r²SCAN+rVV10 run on Al2Sc2CO4 (R3m) finished: magnetic moment per atom = 0.0 μ_B/atom
DFT-r2SCAN run on LiSn (I41/a) finished: magnetic moment per atom = 0.0 μ_B/atom